Y2NiZnSi2 [Pmm2]; PET-OMat-S (machine-learned potential); lowest optical phonon at the zone centre (negative if imaginary) 112.1 cm⁻¹
ordered PtGe0.5Si0.5 [Cm]; HSE (remark: doubtful); mean Fermi velocity 12.27 10⁵ m/s
CuHg2InTeS3 [P1]; BEEF-vdW; energy of formation -0.26 eV per atom
NaInZrSe3 [P21/m]; r2SCAN+rVV10; computed smallest direct gap 0.613 eV
hcp gold; BLYP; lowest optical phonon at the zone centre (negative if imaginary) 17.84 cm⁻¹
YInGa2N4 [I-4], -3.6% biaxial strain in the (001) plane, other dimensions held; r²SCAN; lowest optical phonon at the zone centre (negative if imaginary) 142.7 cm⁻¹; mean electronic relative permittivity 6.104; long-wavelength refractive index (mean over directions) 2.471; birefringence (extraordinary less ordinary index) -0.029
Ca3SiO [Imma], -2% biaxial strain in the (001) plane; r²SCAN; lowest optical phonon at the zone centre (negative if imaginary) 26.42 cm⁻¹
Y2PtAg [Fm-3m]; DFT-LDA; density of states within about 0.2 eV of the Fermi level 0.677 states/eV per atom; mean Fermi velocity 5.151 10⁵ m/s
Cu2In4BiSbTe4 [C222]; r²SCAN; lattice constant a 6.407 Å; lattice constant b 19.00 Å; lattice constant c 6.408 Å; density 6.078 g/cm³; mean distance to the nearest neighbour 2.719 Å
Cs2CdS2 [Ibam]; GGA-PBEsol; static permittivity 9.7
HfTiAuCu [P4mm]; HISS; density of states within about 0.2 eV of the Fermi level 0.384 states/eV per atom; mean Fermi velocity 5.145 10⁵ m/s
Ba2CaMgN8 [C2]; HSE; volume 16.4 Å³ per atom